{"compound": "2H-NbSe2", "space_group": "P63/mmc", "system": "I substituting for Se, 1 in 16", "method": "DFT-LDA", "remark": "doubtful: it includes the strain energy of another functional's geometry", "substitution energy [eV]": -0.3}
{"compound": "In4Al2NP5", "space_group": "Pm", "system": "point defect Si_Al (site 2 of 2), 1 in 4", "method": "optB88-vdW", "remark": "doubtful: it includes the strain energy of another functional's geometry", "substitution energy [eV]": 1.6}
{"compound": "Y2Rh2In", "space_group": "C2/m", "system": "point defect La_Y, 1 in 12", "method": "HSE06 hybrid DFT", "substitution energy [eV]": 0.3}
{"compound": "Heusler TiPd2Sn", "space_group": "Fm-3m", "system": "Co substituting for Pd, 1 in 16", "method": "r2SCAN+rVV10", "substitution energy [eV]": 0.9}
{"compound": "Zn2Mo3O8", "space_group": "P6_3mc", "system": "point defect Au_Mo, 1 in 6", "method": "r2SCAN meta-GGA", "remark": "doubtful: the cells may differ in a second way, such as a distortion that only some of them made, so their differences needn't come from the stated change", "substitution energy [eV]": 6.7}
{"compound": "Sr5Ge3", "space_group": "I4/mcm", "system": "point defect As_Ge (9-fold site), 1 in 12", "method": "N12", "remark": "doubtful: it includes the strain energy of another functional's geometry", "substitution energy [eV]": -1.1}
{"compound": "CaCuAl", "space_group": "P31m", "system": "point defect Zn_Al, 1 in 9", "method": "DFT (PBEsol)", "substitution energy [eV]": 0.3}
{"compound": "Ca2HfZrSb4", "space_group": "P2/m", "system": "Se substituting for Sb (next to 3 Ca, 1 Hf and 2 Zr), 1 in 16", "method": "HSE06 hybrid DFT", "substitution energy [eV]": -1.4}
{"compound": "Nb5Se4", "space_group": "I4/m", "system": "point defect Y_Nb (7-fold site), 1 in 15", "method": "TM", "remark": "doubtful: it includes the strain energy of another functional's geometry", "substitution energy [eV]": -0.9}
{"compound": "indium monotelluride", "space_group": "Fm-3m", "system": "point defect I_Te, 1 in 16", "method": "DFT-LDA", "remark": "doubtful: it includes the strain energy of another functional's geometry", "substitution energy [eV]": -0.2}
{"compound": "Zr5Ga3O", "space_group": "P63/mcm", "system": "Sn substituting for Zr (17-fold site), 1 in 20", "method": "HSE06 hybrid DFT", "remark": "doubtful: it includes the strain energy of another functional's geometry", "substitution energy [eV]": 1.9}
{"compound": "K2MgC2O6", "space_group": "R-3m", "system": "point defect Na_Mg, 1 in 4", "method": "HSE06 hybrid DFT", "substitution energy [eV]": 4.2}
{"compound": "Ru2Al3", "space_group": "I4/mmm", "system": "point defect Cr_Al (next to 6 Al and 8 Ru), 1 in 15", "method": "HSE06 hybrid DFT", "remark": "doubtful: it includes the strain energy of another functional's geometry", "substitution energy [eV]": 1.8}
{"compound": "211 MAX phase vanadium aluminum carbide", "system": "point defect Pd_Al, 1 in 8", "method": "OFR2", "remark": "doubtful: it includes the strain energy of another functional's geometry", "substitution energy [eV]": 0.4}
{"compound": "Ta4MoSe10", "space_group": "Cm", "system": "point defect Nb_Ta (site 3 of 4), 1 in 12", "method": "r2SCAN+D3(BJ)", "substitution energy [eV]": -0.2}
{"compound": "ScIn2AlN4", "space_group": "P2/m", "system": "point defect Zn_Al, 1 in 4", "method": "HSE06 hybrid DFT", "remark": "doubtful: it includes the strain energy of another functional's geometry", "substitution energy [eV]": 3.8}
{"compound": "La3Co2In4", "space_group": "P3", "system": "Zn substituting for In (next to 3 In and 6 La), 1 in 12", "method": "SevenNet-0 (machine-learned potential)", "remark": "doubtful: it relaxed to a cell whose proportions differ from the given one's by over 8%", "substitution energy [eV]": -0.1}
{"compound": "Sc3CuZn3Si2", "space_group": "P31m", "system": "point defect Ga_Si, 1 in 6", "method": "r2SCAN+rVV10+SOC", "remark": "doubtful: it includes the strain energy of another functional's geometry", "substitution energy [eV]": 0.3}
{"compound": "BaIr2", "space_group": "P4_332", "system": "point defect Si_Ir, 1 in 16", "method": "DFT (PBEsol)", "substitution energy [eV]": -1.2}
{"compound": "HfAg3S4", "space_group": "P-43m", "system": "point defect Zr_Hf, 1 in 4", "method": "DFT (PBEsol)", "substitution energy [eV]": 0.0}
{"compound": "YAu2Si2", "space_group": "I4/mmm", "system": "point defect Al_Si, 1 in 10", "method": "r2SCAN meta-GGA", "substitution energy [eV]": -0.4}
{"compound": "CsAlTe2", "space_group": "C2", "system": "point defect As_Te (4-fold site), 1 in 16", "method": "DFT-LDA", "remark": "doubtful: it includes the strain energy of another functional's geometry", "substitution energy [eV]": 1.5}
{"compound": "Ca2AlTaO6", "space_group": "P2_1/c", "system": "point defect S_O (site 1 of 3), 1 in 24", "method": "SevenNet-l3i5 (machine-learned potential)", "substitution energy [eV]": 4.5}
{"compound": "Ti2TaCo8Al", "space_group": "Pmm2", "system": "point defect Zr_Ti (next to 2 Al, 12 Co and 2 Ti), 1 in 4", "method": "r2SCAN meta-GGA", "remark": "doubtful", "substitution energy [eV]": -0.1}